r²SCAN+rVV10//rev-vdW-DF2 run on dissociation of adsorbed Ru(CH₃CH) into Ru* and CH₃CH* on Ru(10-11) (remark: the same calculation in rev-vdW-DF2 missed its lab check; an earlier saddle may be higher) finished: activation energy from the adsorbed reactant = 0.29 eV
PBEsol ΔSCF on r²SCAN+rVV10 geometries run on bare Ir(111) surface, C atom (bonded to 2 H, O and C) of intact adsorbed EtOH, at a coverage of 0.98/nm² finished: C 1s BE (vs. E_F, one-point calibration to experiment) = 285.90 eV
rev-vdW-DF2 run on SiF₂N(CH₃)₂ on the Si-terminated (10-12) surface of TaSi₂ finished: net atoms-in-molecules (AIM) charge of the adsorbate = -0.55 e, adsorption-induced work function change at a coverage of one adsorbate per 1.53 nm² = -0.31 eV, highest harmonic vibrational frequency of the adsorbate = 3048 1/cm
rev-vdW-DF2 run on surface reaction Ti(NH₃)F_ads → Ti(NH₃)_ads + F_ads on TiN(100), N/Ti termination (remark: this method puts whole depositions too far uphill) finished: reaction energy with each species adsorbed separately = 1.16 eV
LDA run on anatase-phase TiO₂ with 2 Al substituted for Ti and 1 O atom removed in a cell of 16 formula units, most stable of the configurations tested, unstressed P2/m structure, axes as in ideal anatase with a ≤ b (remark: the same calculation in r2SCAN+rVV10 missed its lab check; its symmetry isn't settled) finished: wavenumber of the soft transverse optical phonon polarised along a = 210 1/cm, polar soft-mode frequency ω_SM along b = 246 1/cm, soft-mode frequency along the c axis = 327 1/cm, soft-mode fraction of the ionic dielectric constant along a = 0.10, soft-mode fraction of the ionic dielectric constant along b = 0.32, c-axis soft-mode contribution normalized to the c-axis ionic dielectric constant = 0.13
r2SCAN run on amorphous InGaZnO₄ cooled from the melt at 270 K/ps, O atom (bonded to 1 Ga and 3 Zn at 1.92 to 2.13 Å), defect-free, melt-quenched sample 5 (remark: such values missed their lab check; a learned potential made the glass) finished: C_Q(¹⁷O) = 1.23 MHz, quadrupolar asymmetry = 0.51
B2GP-PLYP-D3(BJ)//ωB97X-D3(BJ) run on gas-phase ion-pair formation e⁻ + AlH(nPr) → Al(nPr)⁺ + H⁻ + e⁻ (remark: not checked against measurements) finished: thermodynamic threshold energy at 0 K = 8.74 eV
HSE06 on r²SCAN geometries run on a-In-Ga-O (cation ratio In:Ga = 3:1), O atom (bonded to 2 In and 1 Ga at 1.91 to 2.15 Å), defect-free, melt-quenched sample 1 (remark: such values missed their lab check; a learned potential made the glass) finished: C_Q(¹⁷O) = -4.47 MHz
PBE0-D3(BJ)//ωB97X-D3(BJ) run on the gas-phase dissociative ionization e⁻ + Rh(SiH3)(CO) → Rh(CO) + SiH3⁺ + 2 e⁻ (remark: not checked against measurements) finished: thermodynamic threshold energy at 0 K = 11.04 eV
r2SCAN run on SiGe:Ga (F-43m, N_Ga = 8.7×10²⁰ cm⁻³, 3.7% of Si sites), long-range-ordered alloy, regularly spaced neutral dopants, constrained to the pristine r2SCAN cell, no SO coupling (remark: not checked against measurements) finished: L-valley energy relative to the conduction band minimum in the undoped host = 0.421 eV, change in L-valley energy upon doping, measured from the conduction band edge = 0.000 eV
transition-state theory on rev-vdW-DF2//r²SCAN+rVV10 run on pristine Mo(110), reaction [C4H7O]* + Mo(NtBu)2(NMe2)2 → NMe2* + [C4H7O]Mo(NtBu)2(NMe2)* (Mo(NtBu)2(NMe2)2 = bis(tert-butylimido)bis(dimethylamido)molybdenum) at a full inhibitor layer of butanal (bound by butanal → C4H7O* + ½ H2; 5.9 per nm²), less one molecule per cell,, surface cell area 1.54 nm², p = 10 Pa (remark: not checked against measurements; from a constrained structure, not a true saddle; the final products' energy is unknown; with estimated vibrations) finished: log₁₀ of the net reaction rate per surface site (s⁻¹) at 150 °C, side reactions ignored = -68.0, log₁₀ of the net reaction rate per surface site (s⁻¹) at 250 °C, side reactions ignored = -56.3, log₁₀ of the net reaction rate per surface site (s⁻¹) at 350 °C, side reactions ignored = -48.2
PBEsol run on w-GaN:Gd with Gd at 50% of cation sites, fully relaxed, single Ga₂₄Gd₂₄N₄₈ SQS (remark: not checked against measurements) finished: open-circuit LA velocity along c, v_L^D = 5.16 km s⁻¹
RPBE//rev-vdW-DF2 run on AlCl adsorbed on Pt(111), slab cell with a surface area of 1.29 nm² (remark: not checked against measurements; may be far too high, as forms that rebuild the surface were set aside) finished: adsorption energy per adsorbate averaged over the adlayer, 9.3 per square nanometre, negative if bound = -2.83 eV
r²SCAN with a full core hole run on amorphous InGaZnO_x (In/Ga/Zn molar ratio 3/1/1), O atom (neighbours Ga at 1.80 Å (which has 4 O), In at 2.06 Å (4 O), Zn at 2.06 Å (5 O); 3.22 Å from the defect) at an O vacancy (charge 0; the missing O was bonded to 3 In and 1 Ga; nearest metals Ga at 1.6 Å, In at 1.8 Å, In at 2.4 Å, In at 2.7 Å and In at 3.4 Å), broadening of 1 eV, energy axis shifted so the ZnO peak matches experiment (remark: such values missed their lab check; a learned potential made the glass) finished: O K-edge absorption onset at a cross section of 0.25 Mb = 531.60 eV, centroid energy of the O K-edge absorption spectrum between 528 and 548 eV = 538.67 eV, O K-edge XANES peak energy (peak 1 of 3) = 535.1 eV, energy of the 2nd of 3 maxima in the oxygen K-edge X-ray absorption spectrum = 540.4 eV, O K-edge absorption peak energy (3rd of 3 peaks) = 542.7 eV
CCSD(T)//ωB97X-D3(BJ) run on Cl⁺ fragment ion production via e⁻ + YCl₂ → YCl + Cl⁺ + 2e⁻ in the gas phase (remark: not checked against measurements) finished: thermodynamic threshold energy at 0 K = 17.69 eV
r2SCAN run on polar orthorhombic HfO₂ [Pca2₁, no. 29], Heᵢ migration, path: the lowest for long-range travel along one line, charge 0 (remark: a rival form or path lies close; not checked against measurements) finished: pressure derivative of the migration barrier, dE_m/dP = 4.5 Å3, strain derivative of the migration barrier for biaxial strain in the (001) plane (tensile positive) = -172 meV/%, change in migration barrier per unit tensile strain, uniaxial stress along [100] = -75 meV/%
HSE06 run on GaN (wurtzite), Li content 8.33% and Ta content 8.33% of cation sites, cell and ions relaxed to zero stress, one Ga₄₀Li₄Ta₄N₄₈ SQS cell, single ferroelectric domain (remark: not checked against measurements) finished: e33 = 0.77 C/m2, e31 = -0.41 C/m2, e15 = -0.21 C/m2, e31,eff of a substrate-clamped thin film = -0.65 C/m2
r²SCAN+rVV10 run on silver (100) surface, bare before adsorption, with 9.0 × 10¹⁴ Br atoms/cm² adsorbed, 1.33 nm² slab cell (remark: a rebuilt layer, which a real surface needn't reach) finished: mean net Bader charge on added Br coordinated to 4 Ag and lying more than 0.6 Å below at least one of them = -0.45 e, average d(Br–Ag) (added Br bound to 4 Ag, one or more of which sit over 0.6 Å above it) = 2.827 angstrom
r2SCAN run on Σ19 (331)[1-10] symmetric tilt grain boundary in bcc Nb finished: shortest Nb–Nb interatomic distance = 2.52 angstrom
r²SCAN-D4//ωB97X-D3(BJ) run on gaseous WCp(NO), name: (cyclopentadienyl)(nitrosyl)tungsten (remark: a ground state's spin is unsure) finished: quintet–triplet electronic energy gap (E_Q − E_T) = 0.26 eV, electronic energy of the singlet state with respect to the triplet state = 0.14 eV
HSE06//r²SCAN+rVV10 run on rearranged F-bearing amorphous Al₂O₃ surface in which 2.7 O atoms per nm² have each been replaced by 2 F, 1.11 nm² slab cell (remark: one patch of a glass that a learned potential made) finished: ΔE_vac vs. the unmodified surface (referenced to the potential deep in the slab) = 0.27 eV
r²SCAN+rVV10 run on polar o-HfO₂ co-doped with cation-site Sc (12.5%) and anion-site F (6.25%), σ = 0, one Hf₂₈Sc₄O₆₀F₄ SQS supercell, coherent polarization reversal with polar/spacer layer exchange (remark: another path to the same state is lower) finished: cell volume per cation at the saddle point = 35.12 Å3, computed VBM–CBM gap (at the transition state) = 5.44 eV
r²SCAN+rVV10 run on pristine W(110), reaction MoO2Cl2 → MoO2Cl* + Cl* at a full inhibitor layer of butylphosphonic acid (bound by BuPO3H2 → PC4H10O3* + ½ H2; 5.4 per nm²), in-plane cell area 1.48 nm² (remark: not checked against measurements; a product has no bond to the surface, and might desorb; includes a rearrangement of the surface; the inhibitors move aside, over an unknown barrier) finished: reaction energy with the products still adsorbed, referenced to the separated reactants = -0.77 eV
r²SCAN+rVV10 run on α-cristobalite SiO2(101) with 4.9 Si-CH3 per nm², etch step (*O)3Si(CH3) + HCl(g) → (*O)3SiCl + CH4(g) (HCl replacing CH3), 1.63 nm² cell finished: ΔE_ZPE, adsorbed reactant to TS = 0.01 eV, ZPE(TS) − ZPE(separated reactants) = 0.06 eV, ZPE(adsorbed reactant state) − ZPE(separated reactants) = 0.05 eV, ZPE(separated products) − ZPE(separated reactants) = 0.07 eV
PBEsol run on polar orthorhombic (Pca21) ZrO2 with Ge on 6.25% of the cation sites, (111) film at +2% biaxial strain, one quasi-random Zr30Ge2O64 cell (remark: not checked against measurements; the polar phase is strongly distorted) finished: computed VBM–CBM gap (counting any defect levels) = 3.74 eV
rev-vdW-DF2 run on the reaction CH2NC* → CHNC* + H* on Ni(111) (remark: not checked against measurements) finished: reaction energy with each species adsorbed separately = 0.15 eV
PBEsol on r²SCAN+rVV10 geometries run on anatase TiO₂ co-doped with 1 Bi and 1 Ta on Ti sites per 8 formula units, most favorable arrangement found, P1 symmetry, no external stress, a ≤ b in the ideal anatase frame (remark: this method missed its lab check) finished: high-frequency dielectric constant along a = 6.48, ion-clamped dielectric constant along b = 6.37, ε_∞ along c = 5.99
harmonic transition-state theory on rev-vdW-DF2 run on CHNH₂* → CHNH* + H* on the Si-terminated tetragonal MoSi₂(112) surface (remark: this method missed its lab check on barriers) finished: log10(k_rev/s⁻¹) at 300 °C, per site at unit coverages = 2.3
RPBE//rev-vdW-DF2 run on CH₃O adsorbed on Rh(211), slab cell with a surface area of 1.07 nm² (remark: the surface itself rearranges; lies above a mixture of thinner and denser layers in rev-vdW-DF2) finished: Ē_f per adsorbate (θ = 11.2 nm⁻², zero of energy: CH₄(g), H₂O(g), H₂(g)) = 2.44 eV
r²SCAN + Boltzmann transport with a constant mean free path run on β-NbPd₃, geometry optimized at the r²SCAN level, axis convention c < a < b (remark: this method missed its lab check; a component's sign depends on the scattering that is assumed; the bands' parts of the mean Hall coefficient nearly cancel, so unequal scattering could change even its sign; so anisotropic that a polycrystal's value can lie far from the mean) finished: weak-field ordinary Hall coefficient at 295 K with the magnetic field along the a axis = 2.60 ×10⁻¹⁰ m³/C, ordinary Hall effect (OHE) coefficient in a weak b-axis magnetic field at 295 K (negative for electrons) = -2.33 ×10⁻¹⁰ m³/C, low-field ordinary Hall coefficient R_H at 295 K for B ∥ c = 4.22 ×10⁻¹⁰ m³/C, directionally averaged low-field Hall coefficient R_0 at T = 295 K = 1.50 ×10⁻¹⁰ m³/C
ωB97X-D3(BJ) run on Ir(CH₂CHCH₂)(CO)₃ + CH₃OH → Ir(CH₃O)(CO)₃ + CH₃CHCH₂ TS (protolysis, gas phase), singlet PES finished: forming H–C bond length = 1.42 angstrom, Mayer bond order (MBO) of the H–C bond being formed = 0.51
r²SCAN-D4//ωB97X-D3(BJ) run on gas-phase dissociative electron attachment e⁻ + AlCl2(SMe) → AlCl2 + SMe⁻ (remark: not checked against measurements) finished: thermodynamic threshold energy at 0 K = 1.92 eV